DFT results

Task: estimate the r²SCAN result for Hf0.5Zr0.5O2:(Y,Ta) in the polar Pca2₁ phase, on 6.25% and 6.25% of cation sites respectively (ε = 0% (biaxial), (001) film, Hf14Zr14Y2Ta2O64 SQS supercell, uniform P reversal along the tetragonal-mediated path) (remark: the same calculation in r2SCAN+rVV10 missed its lab check; real films switch at far lower fields).
Answer: intrinsic coercive field from the path's steepest slope (forward) 14.5 MV/cm and intrinsic coercive field from the path's steepest slope (backward) 11.1 MV/cm

Task: estimate the TASK result for an As dangling bond, backed by one As, one Ga and one In, where S replaces the As, near the interface of Al2O3 on In0.5Ga0.5As(001) with As termination (interface 2: In0.5Ga0.5As(001)/Al2O3, lower In0.5Ga0.5As face, As termination, 1.3 Å into In0.5Ga0.5As) (remark: one site in one model; shallow levels aren't counted).
Answer: stable charge with the Fermi level at the VBM of In0.5Ga0.5As 0.00 e and stable charge with the Fermi level at the CBM of In0.5Ga0.5As -2 e

Q: What does harmonic transition-state theory on RPBE//rev-vdW-DF2 give for (CH3)3CNH2* dissociation to CH3C(CH2)(CH3)NH2* and H* on the Rh(111) surface with 1.9 preadsorbed EtCp ligands per nm² (in-plane cell area 1.57 nm²) (remark: may be too fast, as any rise to the separated fragments isn't counted)?
A: The log10 of the forward rate constant in s⁻¹ (200 °C) is -3.0, the log10 of the forward rate constant in s⁻¹ (300 °C) is -0.3 and the log10 of the forward rate constant in s⁻¹ (400 °C) is 1.6.

Q: What does PW6B95-D3(BJ)//ωB97X-D3(BJ) give for the gas-phase protolysis Cu(acac)2 + (CH3)2NNH2 → Cu(CH3N(CH3)NH)(acac) + Hacac (Hacac: acetylacetone (enol), acac: acetylacetonate) (remark: the same calculation in ωB97M-V missed its lab check on activation energies; the saddle lies below the separated products)?
A: The activation enthalpy at 298 K (from separated reactants, doublet path) is 44.4 kJ/mol.

Task: estimate the HSE result for a Va_O-Si_Hf pair in ZrHfO4 (space group Pc) (polar orthorhombic phase, Hf and Zr in alternate (001) planes, charge +1, spin 1/2, on the O site with 2 Hf and 2 Zr at a mean 2.19 Å, about C1 symmetry, nucleus: Hf with 6 O at 2.02 to 2.28 Å, with the most spin) (remark: hardly checked against measurements for such a metal; this charge is never the stable one; the isotropic part lacks core polarization).
Answer: principal ¹⁷⁷Hf hyperfine value (smallest in size) 116 MHz, principal ¹⁷⁷Hf hyperfine value (middle in size) 123 MHz and principal ¹⁷⁷Hf hyperfine value (largest in size) 152 MHz

Task: estimate the r²SCAN result for an O atom (bonded to 2 In and 1 Ga; 3.02 Å from the defect) at an O vacancy (charge 0; the missing O was bonded to 3 In; nearest metals In at 1.4 Å, In at 2.1 Å, In at 2.2 Å, Ga at 3.1 Å and Zn at 3.3 Å) in a-InGaZnO (In:Ga:Zn = 2:3:1) (remark: such values missed their lab check; a learned potential made the glass).
Answer: quadrupole coupling C_Q of ¹⁷O 6.26 MHz and field-gradient asymmetry η 0.23

Task: estimate the r²SCAN result for interstitial Cl in Ti2AlN (space group P63/mmc) (most stable site, Cl next to 2 Ti and 3 Al).
Answer: shortest Cl-Ti distance 2.27 Å, shortest Cl-Al distance 2.31 Å and distance of Cl from the nearest ideal Al site 1.72 Å

Task: estimate the RPBE at r2SCAN's lattice result for Be on Ga's site next to P on N's site in wurtzite GaN (space group P63mc) (charge +1, C1 symmetry, local vibrational mode: the highest of 8).
Answer: harmonic wavenumber 866 cm-1

Task: estimate the LAK on r2SCAN geometries result for an O atom (bonded to 1 Ga and 2 Zn; 2.92 Å from the defect) at an O vacancy holding two H (charge 0; as two H on metals; the missing O was bonded to 4 Zn; nearest metals Zn at 1.6 Å, Zn at 2.1 Å, Zn at 2.1 Å, Zn at 2.7 Å and Zn at 3.5 Å) in amorphous Ga-Zn oxide (Ga:Zn = 1:5) (remark: such values missed their lab check; a learned potential made the glass; includes a lasting rearrangement of the glass).
Answer: quadrupole coupling C_Q of ¹⁷O 5.32 MHz

Q: What does HISS + transition-state theory with a kT/h prefactor give for an O vacancy near the interface of amorphous Al2O3 on amorphous SiO2 (1.2 Å into the amorphous Al2O3 from interface 2, total charge +1, reaction: H in the O vacancy → the vacancy + H on a nearby anion) (remark: one path at one site in one model; may include a change elsewhere in the stack; more than one step, with one saddle converged; not checked against measurements)?
A: The log10 of the zero-point-corrected forward rate per second (at 125 °C) is -22.2, the log10 of the zero-point-corrected forward rate per second (at 400 °C) is -7.6, the log10 of the zero-point-corrected reverse rate per second (at 125 °C) is -4.0 and the log10 of the zero-point-corrected reverse rate per second (at 400 °C) is 3.1.

Task: estimate the r2SCAN+rVV10 result for tetragonal (P42/nmc) HfO2 with Al on 9.38% of the cation sites and V on 9.38% of the cation sites (stress-free, one quasi-random Hf26Al3V3O64 cell) (remark: this method missed its lab check; the tetragonal cell is distorted, and is tetragonal only on average).
Answer: mean static permittivity (at fixed strain) 28.2, lowest principal static permittivity (at fixed strain) 17.7, middle principal static permittivity (at fixed strain) 25.9 and highest principal static permittivity (at fixed strain) 41.0

Q: What does transition-state theory on PBEsol give for a single H adatom on Hf(0001) (remark: the same calculation in r2SCAN+rVV10 missed its lab check on barriers)?
A: The rate per path of hopping in the easiest direction (25 °C) is 3.8e+08 s⁻¹, the rate per path of hopping in the easiest direction (100 °C) is 3.2e+09 s⁻¹, the rate per path of hopping in the easiest direction (250 °C) is 3.8e+10 s⁻¹ and the rate per path of hopping in the easiest direction (400 °C) is 1.5e+11 s⁻¹.

Task: estimate the HSE06 at r2SCAN's lattice result for a Va_O-N_O pair in α-SnO (charge -1, C1 but nearly C2 symmetry, local vibrational mode: the only one) (remark: its lab check passed, but had no case like this; may lie within the host's longitudinal optical band).
Answer: harmonic wavenumber 564 cm-1

Task: estimate the HSE result for a Si atom (bonded to 2 Si at 2.32 to 2.34 Å and 1 Ge at 2.36 Å; 2.9 Å from the defect's centre; 4.7 Å into the Si0.75Ge0.25 from the Si0.75Ge0.25/SiO2 interface at the channel's upper face) at a Si vacancy with added 3 H (charge +1; 2.9 Å into the Si0.75Ge0.25 from the Si0.75Ge0.25/SiO2 interface at the channel's upper face) in a stack of HfO2/SiO2 bilayer on (001)-oriented Si0.75Ge0.25 epitaxially strained to the Si lattice (remark: one small model of the interface; the alloy is an ordered stand-in).
Answer: intrinsic-atomic-orbital (IAO) charge of Si (ground state) 0.18 e

Q: What does r²SCAN give for an extra Nb atom in amorphous Ru37Ta37N26 (relaxed from the largest voids, mean over sites) (remark: this method missed its lab check; a learned potential made the glass; single hops understate the barrier to diffusion)?
A: The barrier of the easiest single hop is 1.76 eV and the solution energy at the easiest hop's saddle (against bulk Nb) is 1.88 eV.

Task: estimate the r2SCAN+rVV10 result for a shorted metal/ZnO/metal structure ((0001)-oriented wurtzite film, Hf(0001) electrodes) (8 cation planes thick, hcp Hf strained to fit the film, single domain, planes counted from the interface that the polarization points away from) (remark: not checked against measurements; an interface reacted).
Answer: mean cation Bader charge in cation plane 7 0.91 e and mean cation Bader charge in cation plane 8 0.31 e

Task: estimate the r2SCAN on r2SCAN+rVV10 geometries result for an O atom (in C9H17N2O3Zr; bonded to 2 O) of the adsorbed product of the step O-Zr(C5H5)(NMe2)2* + O3 → O-Zr(NMe2)2(C5H5O3)* (earlier: ZrCp(NMe2)3 binds at O-H and loses NMe2 as HNMe2) on SiO2(101) (α-cristobalite, single SiOH: 4.9 nm⁻²) (surface coverage 0.61 nm⁻²) (remark: the product may have lower forms; less sure, as electrons probably drifted into a level that the hole pulls down).
Answer: Bader charge of O (with the core hole, counting its charge) -0.01 e and adsorbate's gain of Bader electrons with the core hole (which overstates the charge transfer) 0.09

Task: estimate the TASK result for substitutional C on an O site with added H near the amorphous SiO2/amorphous InGaZnO4 interface (z = 2.5 Å into amorphous InGaZnO4, with z = 0 at interface 2) (remark: one site in one model; shallow levels aren't counted; the passivant doesn't stay bonded at the defect; includes a wider rearrangement of the stack).
Answer: stable charge with the Fermi level at the VBM of amorphous InGaZnO4 7 e and stable charge with the Fermi level at the CBM of amorphous InGaZnO4 -1 e

Q: What does r²SCAN give for a Ga_Si-F_C pair in 4H-SiC (space group P63mc) (4H polytype, charge 0, on the Si site with 4 C at 1.89 to 1.90 Å and the C site with 4 Si at 1.89 Å, atom: F with 1 Si at 1.66 Å and 1 Ga at 2.07 Å, part of the defect)?
A: The Bader charge of F (ground state) is -0.94 e.

Q: What does r2SCAN+rVV10 give for Fe_3 cluster on clean Si-Co-Si-trilayer-terminated CoSi2(111) (energetically best arrangement flat on the substrate) (remark: the flat form isn't level)?
A: The shortest Fe-Fe distance within the cluster is 2.46 Å, the shortest distance to a surface Co atom is 2.26 Å, the net Bader charge on the cluster is 0.69 e, the net Hirshfeld spin moment on the cluster is 8.2 μB and the adhesion energy against the free cluster frozen in this shape (positive if bound) is 11.45 eV.

Task: estimate the r2SCAN molecular dynamics result for the recoil ejection of H2S from the surface of zinc-blende ZnS(110), with one H2S for each top Zn, a third of them split into SH and H (H2S recoiling as a unit along the outward normal, bound to the surface by 1 S–Zn bond, its S initially 0.76 Å below the uppermost atom, 1.22 nm² supercell at 0 K) (remark: not checked against measurements; the threshold for a recoil of one of its atoms alone could be quite different).
Answer: threshold recoil energy 0.829 eV and ratio of the threshold recoil energy to the frozen-atom removal energy 0.88

Q: What does r²SCAN give for a single silicon vacancy near the boundary between SiO2 and (110) Si0.75Ge0.25 epitaxially strained to Si (0.8 Å deep on the Si0.75Ge0.25 side of interface 2, 1 O + 3 Si nearest neighbours, E_F = E_VBM(Si0.75Ge0.25), referenced to elemental Si) (remark: one site in one model; not converged with the cell's size; not checked against measurements)?
A: The formation energy (charge -2) is 4.07 eV.

Q: What does HSE06 (partly with r2SCAN force constants) + T-matrix give for Zr_Zn in B4 ZnO (charge state +2) (remark: not checked against measurements; the defect's scattering is probably a little low; a charged defect's resonance can depend on the cell's size; the change in the bonds probably reaches beyond the atoms calculated)?
A: The lowest resonant phonon-scattering frequency (sharp or broad, from the scattering phase shifts) is 1.9 THz.

Q: What does r²SCAN give for Fe on Si's site in diamond cubic Si (space group Fd-3m) (remark: may be far off, from a poor partition)?
A: The Bader charge of the Fe atom (defect charge +1) is 0.16 e.